DFT results

Calculations on a Fe_Mn center in K2NiF4-type Sr2MnO4 (on 1 of 4 sublattice sites) with LDA yield a lattice parameter a of 3.704 Å, a unit cell dimension c of 12.29 Å, an avg. dopant–NN distance (6 neighbors) of 1.871 Å and a change in cell volume per atom of -0.243 %.
Calculations on the (001) face of tetragonal hafnium germanate (HfGeO4) in I41/a, #88 (film thickness 10.4 Å) with PBEsol yield an EA of 3.8 eV.
With SCAN, we obtain for the (110) face of tetragonal SnSi2 in I4/mmm, #139 (film thickness 11.8 Å) (remark: doubtful: the k-mesh, or the interpolation on it, may be too coarse) a D(E) averaged from about 0.2 eV below to about 0.2 eV above E_F of 0.381 states/eV per atom.
Calculations on a neutral Cu vacancy (5-fold site) in SrCu2Sb2 in P4/nmm (30-atom cell) with PBEsol yield a D(E) averaged from about 0.4 eV below to about 0.4 eV above E_F of 0.324 states/eV per atom.
With PBE0@PBE, we obtain for cubic LiLu4AlSe8 in F-43m, #216 a calculated maximum gap around the Fermi energy of 2.153 eV and a calculated HOMO-LUMO gap of 2.153 eV.
With PET-MAD-S 1.6 (machine-learned potential), we obtain for a neutral Vac_S center in orthorhombic AIS (AgInS2) in Fdd2, #43 (biaxially strained by -1% in the (110) plane, supercell of 32 atoms, pure-element chemical potentials) a formation enthalpy of 1.9 eV.
Calculations on the (11-20) surface of TiSiC2 in P3m1 (9.7 Å film) with PBEsol yield an EA of 3.4 eV.
Calculations on monoclinic Ta4MoWC2N4 in Cm, #8 with PBEsol yield an E_f of -1.0 eV per atom.
With PBEsol, we obtain for a neutral P vacancy in CaPd2P2 in I4/mmm (25-atom cell) a D(E) averaged from about 0.4 eV below to about 0.4 eV above E_F of 0.413 states/eV per atom.
Calculations on the (100) face of tetragonal Si2CGe in P-4m2, #115 (film thickness 5.2 Å) with PBEsol yield a mean nearest-neighbour (NN) spacing of 2.066 Å, a film thickness t from the outermost nuclear positions of 4.751 Å and a minimum distance between any two atoms of 1.870 Å.
With rev-vdW-DF2, we obtain for a two-dimensional (2D) nanosheet of hexagonal boron phosphide (BP) in P63/mmc, #194 (N = 3 layers) an E_vac − E_VBM of 5.3 eV.
Calculations on P substituting for C (site 1 of 6) in SnSi5C6 in P3m1 (1 in 18) with GFN1-xTB (tight binding) yield a calculated maximum gap around the Fermi energy of 1.663 eV and a calculated HOMO-LUMO gap of 0.000 eV.
With PBE, we obtain for a Se_S center in cubic NiPS in P213, #198 (on 1 of 8 sublattice sites) a substitution energy of 0.3 eV.
Calculations on the (10-10) face of omega-phase titanium (film thickness 9.0 Å) with PBE yield a surface energy of 2.1 J/m2. Measurements on Ti (phase not stated) find a mean surface energy of 1.7 J/m² (high temperature, printed temperature unit doubtful).
Calculations on the (0001) face of hexagonal lanthanum(III) chloride (film thickness 6.5 Å) with PBEsol yield a surface energy of 0.4 J/m2.
With optB88-vdW, we obtain for V substituting for Ti in HfTi2N3 in P-3m1 (1 in 8) (remark: doubtful: it includes the strain energy of another functional's geometry) a substitution energy of 1.6 eV.
Calculations on ZrGe2Si3N8 in Pm with PBEsol yield a lattice parameter a of 7.985 Å, a b-axis lattice constant of 3.040 Å and a unit cell dimension c of 8.012 Å.
With MACE-MPA-0 (machine-learned potential), we obtain for Sr4HfZrTi2O12 in Pmm2 (remark: doubtful: the cell and its end members may not have kept one structure) a ΔE_mix vs. Amm2 Sr2HfTiO6 and Amm2 Sr2ZrTiO6 of 0.363 meV/atom.
Calculations on orthorhombic ZrTiNi8As4 in Cmmm, #65 with PBEsol yield a D(E) averaged from about 0.4 eV below to about 0.4 eV above E_F of 0.759 states/eV per atom and a ΔE_mix vs. P42/mnm ZrNi4As2 and P42/mnm TiNi4As2 of -1.806 meV/atom.
Calculations on SiGe in P3m1 with PBE yield a lattice parameter a of 3.962 Å and a unit cell dimension c of 12.98 Å.
With PBEsol, we obtain for the (100) face of orthorhombic bismuth indate (BiInO3) in Pnma, #62 (film thickness 9.1 Å) an E_vac − E_VBM of 5.9 eV.
With SevenNet-0 (machine-learned potential), we obtain for a neutral Vac_O center (next to 2 Hf) in tetragonal ordered Hf0.5Zr0.5O2 in P-4m2, #115 (24-atom host supercell, chemical potentials taken from the elemental phases) a formation enthalpy of 6.5 eV.
Calculations on trigonal ordered WS1.5Se0.5 in P3m1, #156 with PBE+D3(BJ) yield a lattice parameter a of 3.182 Å and a unit cell dimension c of 12.28 Å.
With LDA, we obtain for hexagonal MgMn6SnGe5 in P-6m2, #187 (remark: doubtful: it includes the strain energy of another functional's geometry) an E_f of 0.0 eV per atom.